Calculated properties

Formula & Symmetry & System & experiment & Method & Remark & ΔH$_f$ [eV per atom] \\
\hline
GaAl$_2$ & P-3m1 & - & - & vdW-DF2 & doubtful: it includes the strain energy of another functional's geometry & 0.12 \\
ordered Sc$_{0.5}$Al$_{0.5}$N & P3m1 & - & - & DFT (r2SCAN) & - & -1.69 \\
ZnBiAlS$_4$ & I-4 & - & - & PET-MAD-S 1.6+D3(BJ) (machine-learned potential) & - & -0.83 \\
PbGe$_2$SiS$_5$ & Cm & - & - & DFT (PBE) & - & -0.26 \\
TaC & P6$_3$mc & started as P63mc (form 2) & TaC (NaCl type, Fm-3m): formation enthalpy = -34.2 kcal/mol (298 K) & DFT (r2SCAN) & doubtful: it includes the strain energy of another functional's geometry & -0.21 \\
InAu$_2$Sb$_3$ & Imm2 & - & - & PET-MAD-S 1.6 (machine-learned potential) & - & -0.01 \\
wurtzite Si$_{0.5}$Ge$_{0.5}$ & - & - & - & PBE+D2 & doubtful: it includes the strain energy of another functional's geometry & 0.03 \\
AgCuCoSn & F-43m & - & - & MACE-MPA-0 (machine-learned potential) & - & 0.20 \\
InCuSnBi & P3m1 & - & - & DFT (PBEsol) & - & 0.06 \\
Mo2SeTe3 & P3m1 & - & - & DFT (PBEsol) & doubtful: it includes the strain energy of another functional's geometry & -0.39 \\
ordered Sn$_{0.5}$Ge$_{0.5}$ & P6$_3$/mmc & - & - & DFT (LDA) & doubtful: it includes the strain energy of another functional's geometry & 0.16 \\
Mn$_2$CoNi & P4/mmm & - & - & DFT (PBE) & doubtful: it includes the strain energy of another functional's geometry & -0.10 \\